First-principles data

formula & space group & method & result \\
\hline
NaCl-type scandium monosulfide & - & HSE12s & D(E) averaged from about 0.4 eV below to about 0.4 eV above E$_{F}$ 0.438 states/eV per atom \\
monoclinic ordered Hf$_{0.875}$Ti$_{0.125}$C & C2/m & r2SCAN+SOC & D(E) averaged from about 0.4 eV below to about 0.4 eV above E$_{F}$ 0.123 states/eV per atom \\
tetragonal Zr-Pd-Al compound Zr$_{2}$Pd$_{9}$Al & P4/mmm & BEEF-vdW & D(E) averaged from about 0.4 eV below to about 0.4 eV above E$_{F}$ 0.302 states/eV per atom \\
orthorhombic Li-Sc compound Li$_{5}$Sc$_{3}$ & Cmmm & HSE06 & D(E) averaged from about 0.4 eV below to about 0.4 eV above E$_{F}$ 0.866 states/eV per atom; isotropic shear modulus μ (Hill approximation) 10.44 GPa; isotropic Young's modulus in the Voigt–Reuss–Hill (VRH) scheme 27.98 GPa; VRH Poisson's ratio 0.340; longitudinal wave velocity of the polycrystalline aggregate 5.115 km s⁻¹; transverse sound velocity v$_{t}$ of the polycrystalline aggregate 2.521 km s⁻¹ \\